First-principles data

Ce4CuPt3In2 [Amm2] | PBEsol | formation energy: -0.77 eV per atom
CoReAs2 [P63/mmc] | MACE-MPA-0 (machine-learned potential) | formation energy: 0.03 eV per atom
MnV5Cr2 [I4/mmm] | r²SCAN (remark: doubtful: a missing or small moment may come from starting with too little spin, or none) | formation energy: -0.01 eV per atom
C7H5BrTe2 [P21] | r²SCAN (remark: doubtful: it includes the strain energy of another functional's geometry) | formation energy: 0.21 eV per atom
Sr2PdPt5Al4 [Cmmm] | r²SCAN | formation energy: -1.08 eV per atom
Na2PdBr6 [R-3] | r2SCAN+D3(BJ) | formation energy: -1.17 eV per atom
Hf3CoNi2Si3 [P3m1] | PBEsol | formation energy: -0.51 eV per atom
KBaMo6Te6 [P-6] | HSE06 | formation energy: -0.66 eV per atom
Nb8Au [I4/mmm] | PET-OMAD-S (machine-learned potential) | formation energy: -0.04 eV per atom
Mg2ZrSiO6 [R3] | AM05 | formation energy: -2.87 eV per atom
KAlSeTe [P21] | HSE06 | formation energy: -1.08 eV per atom
CoCuSb [F-43m] | r2SCAN+rVV10 (remark: doubtful: it includes the strain energy of another functional's geometry) | formation energy: 0.37 eV per atom